Simulation summary

formula; space group; system; method; remark; net μ_spin per cell [μB]; maximum site-projected spin moment [μB]
GaIn2Sb3; I-4m2; Ga-site Cd, substituted fraction x = 1/5; rSCAN; doubtful; 0.239; 0.014